Simulation summary

amorphous SiO₂ with 4.1×10¹⁴ OH/cm², reaction O-H* + Ru(tmm)(CO)3 → O-Ru(CO)3(tmm·H)* (Ru(tmm)(CO)3 = tricarbonyl(trimethylenemethane)ruthenium) at a full inhibitor layer of acetic acid (bound by AcOH + OH* → C2H3O2* + H2O; 3.4 per nm²), 1.45 nm² surface unit cell; optB88-vdW//r2SCAN+rVV10 (remark: not checked against measurements; one patch of a glass that a learned potential made; the slab has a lower form); reaction energy from the separated reactants to the adsorbed products 0.56 eV